r²SCAN run on Si: silicon with 3 Si removed, in charge state −2, structure 5c94c4 finished: energy relative to the starting structure = -1.44 eV